DFT results

Crystal & Symmetry & Functional & Result \\
\hline
triclinic Li1 P1 Se3 Te1 Zn1 & P1 & PET-OMAD-S (machine-learned potential) & Hill-averaged shear modulus G$_H$ 10.77 GPa; VRH Young's modulus 27.92 GPa; maximum phonon frequency at Γ (simulation cell) 414.4 cm-1; formation energy referenced to the I$\bar{4}$ phases of LiZnPTe$_4$ and LiZnPSe$_4$ 1.413 meV atom⁻¹; ν (Hill average) 0.296; polycrystalline longitudinal sound velocity 2.931 km s⁻¹ \\
triclinic Ge1 In1 O7 Sc1 Si1 & P1 & DFT-PBEsol & Hill-averaged shear modulus G$_H$ 55.19 GPa; VRH Young's modulus 146.8 GPa; maximum phonon frequency at Γ (simulation cell) 1059 cm-1; formation energy referenced to the Cm phases of In$_2$GeSiO$_7$ and Sc$_2$GeSiO$_7$ 2.443 meV atom⁻¹; ν (Hill average) 0.330; polycrystalline longitudinal sound velocity 6.878 km s⁻¹ \\
tetragonal Cl2 Li1 Na1 & P4/mmm & DFT (LDA) & Hill-averaged shear modulus G$_H$ 22.07 GPa; VRH Young's modulus 55.04 GPa; formation energy referenced to the Fm$\bar{3}$m phases of LiCl and NaCl 40.69 meV atom⁻¹; ν (Hill average) 0.247; polycrystalline longitudinal sound velocity 5.347 km s⁻¹; v$_t$ (polycrystal) 3.099 km s⁻¹ \\
HfSn2SiO8 & P-1 & MACE-MPA-0 (machine-learned potential) & Hill-averaged shear modulus G$_H$ 110.1 GPa; VRH Young's modulus 285.2 GPa; maximum phonon frequency at Γ (simulation cell) 733.9 cm-1; ν (Hill average) 0.295; polycrystalline longitudinal sound velocity 7.058 km s⁻¹; v$_t$ (polycrystal) 3.808 km s⁻¹ \\
monoclinic C1 N2 Ti3 & C2/c & MACE-MPA-0 (machine-learned potential) & Hill-averaged shear modulus G$_H$ 206.4 GPa; VRH Young's modulus 498.6 GPa \\
TiCrSe2 & P-3m1 & PET-OMat-S (machine-learned potential) & Hill-averaged shear modulus G$_H$ 46.19 GPa; VRH Young's modulus 114.0 GPa; single-crystal elastic constant C11 114.8 GPa; single-crystal elastic constant C12 42.00 GPa; single-crystal elastic constant C13 50.76 GPa; single-crystal elastic constant C33 131.1 GPa \\
monoclinic Al2 Cu4 Ga1 In1 O8 & P2/m & MACE-MPA-0+D3(BJ) (machine-learned potential) & Hill-averaged shear modulus G$_H$ 55.83 GPa; VRH Young's modulus 149.3 GPa; maximum phonon frequency at Γ (simulation cell) 726.6 cm-1; formation energy referenced to the Pnnm phases of Cu$_2$InAlO$_4$ and Cu$_2$GaAlO$_4$ 17.13 meV atom⁻¹; ν (Hill average) 0.337; polycrystalline longitudinal sound velocity 6.324 km s⁻¹ \\
orthorhombic Pt1 Si2 Ti1 & Pmn2$_1$ & PET-MAD-S 1.6 (machine-learned potential) & Hill-averaged shear modulus G$_H$ 57.38 GPa; VRH Young's modulus 153.5 GPa \\